Y4Hf2As5P (space group Cm, No. 8), under uniaxial strain of +2.4% in the [010] direction / MACE-MPA-0 (machine-learned potential) / strain-induced change in total energy: 5.067 meV/atom / axial stress under uniaxial loading (tensile positive): 3.000 GPa
Mg2ZnSe2Te (space group I-4m2, No. 119), [100], [001] shear strain component = +3.38% / LDA+U / strain-induced change in total energy: 1.834 meV/atom / shear stress σ_s: 0.672 GPa
Mg7Se5Te2 (space group R3m), -1% uniaxial strain along [11-20] / PET-OMat-S (machine-learned potential) / strain-induced change in total energy: 0.364 meV/atom / axial stress under uniaxial loading (tensile positive): -0.410 GPa
Na3Sc3Ga2N6 (space group P-6), +1.6% biaxial strain in the (0001) plane / SevenNet-l3i5 (machine-learned potential) / strain-induced change in total energy: 2.402 meV/atom / average in-plane normal stress (+ tensile, − compressive): 1.688 GPa
orthorhombic CaZrO3 (space group Pnma), -1.6% uniaxial strain along [010] / PET-OMAD-S (machine-learned potential) / strain-induced change in total energy: 2.521 meV/atom / axial stress under uniaxial loading (tensile positive): -3.985 GPa
CaTiGe2O7 (space group C2, No. 5), ε_biax = -0.5% in the (001) plane / MACE-MPA-0 (machine-learned potential) / strain-induced change in total energy: 0.342 meV/atom / average in-plane normal stress (+ tensile, − compressive): -0.855 GPa
Cu4ZnCdSi2S4Se4 (space group P1, No. 1), under uniaxial strain of -1% in the [010] direction / MACE-MPA-0 (machine-learned potential) / strain-induced change in total energy: 0.424 meV/atom / axial stress under uniaxial loading (tensile positive): -0.646 GPa
hexagonal yttrium disilicide, [1-100], [11-20] shear strain component = +3.38% / r2SCAN meta-GGA (remark: doubtful: the k-mesh, or the interpolation on it, may be too coarse) / strain-induced change in total energy: -2.316 meV/atom / shear stress σ_s: -0.660 GPa